r²SCAN on r²SCAN+rVV10 geometries predicts that a C atom (in C2H6NZr; bonded to 3 H and N; one of 2 alike) of the adsorbed product of the step O-H* + (O)2Zr(NMe2)2* → (O)3Zr(NMe2)* + HNMe2 (earlier: Zr(NMe2)4 binds at O-H and loses NMe2 as HNMe2, then the grafted group loses NMe2 as HNMe2 to another O-H) on ZrO2(-111) (monoclinic, hydroxylated, bridging OH at 4.5 nm⁻²) (adsorption density 0.75 nm⁻²) (remark: the product may have lower forms) has a net Bader charge of the carbon atom in the ground state of 0.45 e, a QTAIM charge of C in the presence of the core hole, including the hole's charge of -0.73 e, a number of electrons gained by the adsorbate on core-hole formation from Bader analysis, which overestimates the charge transfer of 0.18 and a spread of the C 1s initial-state shifts across like atoms (highest minus lowest) of 0.19 eV.
r²SCAN on r²SCAN+rVV10 geometries predicts that a C atom (bonded to 3 H and N; one of 2 alike) of intact adsorbed SiH3(NMe2) on bare CoSi2(111), ending in a Si-Co-Si trilayer (coverage 0.91 per nm²) (remark: at best metastable, as a reacted form is lower) has a net Bader charge of the carbon atom in the ground state of 0.24 e, a QTAIM charge of C in the presence of the core hole, including the hole's charge of -0.83 e and a number of electrons gained by the adsorbate on core-hole formation from Bader analysis, which overestimates the charge transfer of 0.36.
r²SCAN on r²SCAN+rVV10 geometries predicts that a C atom (in C4H13HfN2O; bonded to 3 H and N; one of 4 alike) of the adsorbed product of the step O-Hf(NMe2)3* + H2O → O-Hf(NMe2)2(OH)* + HNMe2 (earlier: Hf(NMe2)4 binds at O-H and loses NMe2 as HNMe2) on amorphous HfO2 with 6.7 OH per nm² (coverage 0.84 per nm²) (remark: one small patch, and a learned potential made the glass; the product may have lower forms) has a net Bader charge of the carbon atom in the ground state of 0.27 e, a QTAIM charge of C in the presence of the core hole, including the hole's charge of -0.78 e, a number of electrons gained by the adsorbate on core-hole formation from Bader analysis, which overestimates the charge transfer of 0.12 and a spread of the C 1s initial-state shifts across like atoms (highest minus lowest) of 0.15 eV.
r²SCAN on r²SCAN+rVV10 geometries predicts that a C atom (bonded to 3 H and C; 1.8 Å above the adsorbate-free surface's top heavy atom) of intact adsorbed acetylacetone (enol) on hydroxyl-covered α-Al2O3(0001) bearing 5.1 bridging and 5.1 terminal OH per nm² (adsorption density 0.73 nm⁻²) (remark: a bond of the surface opens) has a net Bader charge of the carbon atom in the ground state of -0.02 e, a QTAIM charge of C in the presence of the core hole, including the hole's charge of -1.14 e and a number of electrons gained by the adsorbate on core-hole formation from Bader analysis, which overestimates the charge transfer of 0.10.
r²SCAN on r²SCAN+rVV10 geometries gives a C atom (bonded to 3 H and N; one of 6 alike) of intact adsorbed As(NMe2)3 on clean (111) surface of copper (adsorption density 1.14 nm⁻²) (remark: the hole is probably overscreened in this small cell) a QTAIM charge of C in the presence of the core hole, including the hole's charge of -0.77 e and a number of electrons gained by the adsorbate on core-hole formation from Bader analysis, which overestimates the charge transfer of 0.51.
r²SCAN on r²SCAN+rVV10 geometries gives a C atom (bonded to 3 H and C; C-C 1.54 Å) of intact adsorbed AlEt3 on OH- and NH-covered beta-phase Si3N4(0001) (6.0 and 6.0 per nm², respectively) (adsorption density 0.67 nm⁻²) (remark: the surface is metastable, as it has a lower form) a net Bader charge of the carbon atom in the ground state of 0.05 e, a QTAIM charge of C in the presence of the core hole, including the hole's charge of -1.06 e and a number of electrons gained by the adsorbate on core-hole formation from Bader analysis, which overestimates the charge transfer of 0.05.
r²SCAN on r²SCAN+rVV10 geometries gives a C atom (bonded to H, 2 C and Zr; one of 5 alike) of intact adsorbed ZrCp(NMe2)3 on bare GaAs(110) (coverage 0.74 per nm²) a net Bader charge of the carbon atom in the ground state of -0.21 e, a QTAIM charge of C in the presence of the core hole, including the hole's charge of -1.30 e, a number of electrons gained by the adsorbate on core-hole formation from Bader analysis, which overestimates the charge transfer of 0.14 and a spread of the C 1s initial-state shifts across like atoms (highest minus lowest) of 0.10 eV.
r²SCAN on r²SCAN+rVV10 geometries predicts that a C atom (bonded to 2 H, N and C; C-N 1.47 Å, C-C 1.52 Å; one of 2 alike) of intact adsorbed SiH2(NEt2)2 on bare Pnma-NiSi(010) (shortest cell edge along b) (adsorption density 0.44 nm⁻²) (remark: the thin slab distorts; the surface is metastable, as it has a lower form; a charge-transfer final state, so the main line may lie higher) has a QTAIM charge of C in the presence of the core hole, including the hole's charge of -0.72 e and a number of electrons gained by the adsorbate on core-hole formation from Bader analysis, which overestimates the charge transfer of 0.43.
r²SCAN on r²SCAN+rVV10 geometries gives a C atom (in C2H6In; bonded to 3 H and In; one of 2 alike) of the adsorbed product of the step S-H* + InMe3 → S-InMe2* + CH4 on Ge(100)-(2×1), with one SH and one H on each dimer, and every SH on the same side of the row (coverage 0.78 per nm²) (remark: the product may have lower forms) a net Bader charge of the carbon atom in the ground state of -0.33 e, a QTAIM charge of C in the presence of the core hole, including the hole's charge of -1.17 e, a number of electrons gained by the adsorbate on core-hole formation from Bader analysis, which overestimates the charge transfer of 0.21 and a spread of the C 1s initial-state shifts across like atoms (highest minus lowest) of 0.11 eV.
r²SCAN on r²SCAN+rVV10 geometries gives a C atom (bonded to O and 2 C, and to Ta of the surface) of intact adsorbed acetone on adsorbate-free cubic-phase TaN(100) with structural distortion (adsorption density 0.65 nm⁻²) (remark: the thin slab distorts; the surface is metastable, as it has a lower form) a net Bader charge of the carbon atom in the ground state of 0.12 e, a QTAIM charge of C in the presence of the core hole, including the hole's charge of -0.63 e and a number of electrons gained by the adsorbate on core-hole formation from Bader analysis, which overestimates the charge transfer of 0.58.
r²SCAN on r²SCAN+rVV10 geometries predicts that a C atom (bonded to 3 H and S) of intact adsorbed MeSH on clean (111) surface of rhodium (adsorption density 1.01 nm⁻²) (remark: at best metastable, as a reacted form is lower) has a net Bader charge of the carbon atom in the ground state of -0.18 e, a QTAIM charge of C in the presence of the core hole, including the hole's charge of -1.14 e and a number of electrons gained by the adsorbate on core-hole formation from Bader analysis, which overestimates the charge transfer of 0.67.
r²SCAN on r²SCAN+rVV10 geometries gives a C atom (in C3H9Si; bonded to 3 H and Si, and to Re of the surface) of the adsorbed product of the step SiMe3(NMe2) → SiMe3* + NMe2* on clean (0001) surface of rhenium (adsorption density 0.95 nm⁻²) (remark: the product may have lower forms) a net Bader charge of the carbon atom in the ground state of -0.77 e, a QTAIM charge of C in the presence of the core hole, including the hole's charge of -1.38 e and a number of electrons gained by the adsorbate on core-hole formation from Bader analysis, which overestimates the charge transfer of 0.59.
r²SCAN on r²SCAN+rVV10 geometries gives a C atom (in CH3; bonded to 3 H, and to 3 Co of the surface) of reacted SiMe3(NHSiMe3) (split into C5H16NSi2 (on Co) and CH3 (on Co)) on clean (0001) surface of cobalt (adsorption density 0.68 nm⁻²) (remark: other products may be lower) a net Bader charge of the carbon atom in the ground state of -0.52 e, a QTAIM charge of C in the presence of the core hole, including the hole's charge of -1.23 e and a number of electrons gained by the adsorbate on core-hole formation from Bader analysis, which overestimates the charge transfer of 0.63.
r²SCAN on r²SCAN+rVV10 geometries gives a C atom (bonded to 3 H and C) of intact adsorbed EtSH on amorphous Ta2O5 with 4.7 OH per nm² (coverage 0.79 per nm²) (remark: one small patch, and a learned potential made the glass; the surface is metastable, as it has a lower form) a net Bader charge of the carbon atom in the ground state of -0.01 e, a QTAIM charge of C in the presence of the core hole, including the hole's charge of -1.13 e and a number of electrons gained by the adsorbate on core-hole formation from Bader analysis, which overestimates the charge transfer of 0.10.
r²SCAN gives C_{i} in cubic TiN (No. 225) (kick-out geometry (lowest energy), C in the N site with the ejected N nearby, 1 N neighbours of C, host N moved off lattice positions) a QTAIM atomic charge q(C) of -0.81 e and a volume of the C atom's Bader basin of 9.6 Å^3.
r²SCAN on r²SCAN+rVV10 geometries gives a C atom (in C6H17N3Zr; bonded to 2 H and N) of the adsorbed product of the step O-Zr(NMe2)3* + H → O-Zr(NMe2)2(NMeCH2)* + H2 (earlier: Zr(NMe2)4 binds at O-H and loses NMe2 as HNMe2) on α-cristobalite SiO2(101) with 4.9 single silanols per nm² (coverage 0.61 per nm²) (remark: the product may have lower forms) a net Bader charge of the carbon atom in the ground state of 0.42 e, a QTAIM charge of C in the presence of the core hole, including the hole's charge of -0.62 e, a ground-state μ_spin(C) of 0.33 μB, a local spin magnetic moment on C in the core-hole state of 0.25 μB and a number of electrons gained by the adsorbate on core-hole formation from Bader analysis, which overestimates the charge transfer of 0.11.